Calculated properties

When Sc₆Se₅ in C2/m is calculated with DFT-r2SCAN, the formation energy is -1.61 eV/atom. We ran DFT-r2SCAN on Y₂LaLi₃Se₆ in C2/m and found that its formation energy is -1.96 eV/atom. We ran DFT-r2SCAN on Fe₄YGe₂ in P4₂/mnm and found that its formation energy is -0.27 eV/atom. When C₂₂H₁₇N in C2 is calculated with r2SCAN+rVV10, the formation energy is 0.02 eV/atom. We ran DFT-r2SCAN on AlMo in P4/nmm and found that its formation energy is -0.25 eV/atom. We ran DFT-r2SCAN on In₉Co₄Y₁₁ in Cmmm and found that its formation energy is -0.50 eV/atom. We ran r2SCAN+U on CsUAs₂O₈ in P-3m1 and found that its formation energy is -2.18 eV/atom. We ran DFT-r2SCAN on V3AuN in Imma and found that its formation energy is -0.69 eV/atom. When RuNaCs₂OF₅ in I4mm is calculated with DFT-r2SCAN, the formation energy is -2.52 eV/atom. When VNbEu₂O₆ in P2₁/c is calculated with r2SCAN+U, the formation energy is -3.18 eV/atom. We ran r2SCAN+rVV10 on SmCsS₂ in P6₃/mmc and found that its formation energy is -2.16 eV/atom. When Li5Mn2CrO8 in C2/m is calculated with r2SCAN+U, the formation energy is -2.20 eV/atom. When ScCu₄Te₄ in I-42m is calculated with DFT-r2SCAN, the formation energy is -0.41 eV/atom. We ran DFT-r2SCAN on VSc₅N₆ in C2/m and found that its formation energy is -2.01 eV/atom. When CuHgTeCl in Pbam is calculated with r2SCAN+rVV10, the formation energy is -0.41 eV/atom. When Li3Ca2PaS6 in C2/m is calculated with DFT-r2SCAN, the formation energy is -1.95 eV/atom.